Simulation summary

Q: What does SevenNet-l3i5 (machine-learned potential) give for monoclinic Zn4HfSnO8 (space group P2/m)?
A: The volume is 12.1 Å³/atom.

Q: What does GGA-PBE give for monoclinic CoRuGeSi (space group Pm)?
A: The density of states within about 0.2 eV of the Fermi level is 0.583 states/eV per atom, the spin polarisation near the Fermi level is -19.42 % and the largest spin moment on one atom is 0.549 μB.